We ran HISS + transition-state theory with a kT/h prefactor on oxygen vacancy (V_O) close to the interface between amorphous HfO<sub>2</sub> and amorphous InGaZn<sub>4</sub>O<sub>7</sub> (0.6 Å into the amorphous InGaZn4O7 from interface 1, total charge 0, reaction: the O vacancy + H2 → 2 H on its cations) (remark: one path at one site in one model; the H2 is bound to the site; the products have a lower arrangement; not checked against measurements) and found that its log10 of the ZPE-corrected reverse rate constant in s⁻¹ at 125 °C is -5.6 and its log10 of the ZPE-corrected reverse rate constant in s⁻¹ at 400 °C is 2.2.

When CH<sub>2</sub>* → CH* + H* on Ir(111) precovered with 5.8 I/nm² (slab cell with a surface area of 1.03 nm²) is calculated with rev-vdW-DF2 (remark: not checked against measurements; an adsorbed state may be short-lived), the ΔE<sub>r</sub> (each adsorbed species calculated separately) is -0.65 eV.

When a Zn atom (bonded to 4 O at 1.98 to 2.09 Å) in amorphous In-Ga-Zn-O (In:Ga:Zn = 3:1:2) (quenched, defect-free, sample ID 1) is calculated with HSE06 on r2SCAN geometries (remark: such values missed their lab check; a learned potential made the glass), the ⁶⁷Zn quadrupole coupling constant (C_Q) is 25.6 MHz.

We ran RPBE on a monovacancy in hcp cobalt (P6<sub>3</sub>/mmc) (remark: this method missed its lab check) and found that its trace of the relaxation volume tensor is -3.1 Å^3, its biaxial strain coefficient of the formation energy, (001) plane, tensile strain positive is 65 meV/% and its slope of defect formation energy vs. axial tensile strain, uniaxial stress in the [100] direction is 18 meV/%.

We ran r2SCAN+rVV10//rev-vdW-DF2 on HCN adsorbed on Si-terminated CoSi2(111) (remark: the same calculation in rev-vdW-DF2 missed its lab check on binding energies) and found that its harmonic Gibbs free energy of adsorption at 10 Pa and 200 °C is -0.36 eV, its harmonic Gibbs free energy of adsorption at 10 Pa and 300 °C is -0.10 eV and its harmonic Gibbs free energy of adsorption at 10 Pa and 400 °C is 0.16 eV.

When the gas-phase addition MoO2I2 + NH3 → Mo(NH2O)(OH)I2 is calculated with r2SCAN-D4 on a saddle from the learned potential OrbMol-v2 (remark: not checked against measurements; DFT didn't confirm this saddle), the electronic energy change from the separated reactants to the transition structure on the singlet potential energy surface is 341.7 kJ/mol.

When the oxygen–magnesium complex (O<sub>C</sub>–Mg<sub>C</sub>) in cubic diamond (carbon) (q = -1, point group Cs) is calculated with DFT-r2SCAN, the ⟨d(O–C)⟩ over 2 C neighbors of the defect O is 1.426 Å and the net μ<sub>spin</sub> is 1 Bohr magnetons.

When an isolated neutral Li–Sr atom pair (lowest state found, referenced to the free atoms) is calculated with scalar-relativistic LDA (remark: not checked against measurements), the pair interaction energy at an interatomic distance of 0.35 Å is 730.0 eV, the pair interaction energy at an interatomic distance of 0.4 Å is 534.5 eV, the pair interaction energy at an interatomic distance of 0.45 Å is 395.3 eV, the pair interaction energy at an interatomic distance of 0.5 Å is 296.3 eV, the pair interaction energy at an interatomic distance of 0.6 Å is 175.3 eV and the pair interaction energy at an interatomic distance of 0.7 Å is 111.2 eV.

When tetragonal (P42/nmc) HfO2 with Ce on 6.25% of the cation sites (clamped to the polar phase's (111) plane at -2% biaxial strain, in its own lowest orientation, one quasi-random Hf30Ce2O64 cell) is calculated with HSE06 on r2SCAN+rVV10 geometries (remark: not checked against measurements; the tetragonal cell is distorted, and is tetragonal only on average), the calculated E<sub>gap</sub> (counting any defect levels) is 4.00 eV.

When the reaction Ru(EtCp)2(g) + 19 H2(g) → Ru(s) + 14 CH4(g) is calculated with CCSD(T) with measured sublimation enthalpies, the reaction enthalpy at 298 K is -12.03 eV.

We ran scalar-relativistic LDA on an isolated neutral Y–In atom pair (lowest state found, referenced to the free atoms) (remark: not checked against measurements) and found that its pair interaction energy at an interatomic distance of 2.2 Å is 0.697 eV, its pair interaction energy at an interatomic distance of 2.4 Å is -0.868 eV and its pair interaction energy at an interatomic distance of 2.6 Å is -1.660 eV.

We ran DFT-HSE06 on an isolated O adatom on a freestanding 2H-phase WS<sub>2</sub> monolayer biaxially stretched by 2% (remark: such sites, shapes and spins missed their lab check) and found that its net magnetic moment from spin at q = 0 is 0.0 Bohr magnetons, its nearest-neighbor O–S distance in charge state 0 is 1.47 Å, its height of oxygen above the surface atomic plane of the 2D layer (charge state 0) is 1.36 Å and its Bader (QTAIM) charge of the O atom, q = 0 is -1.27 e.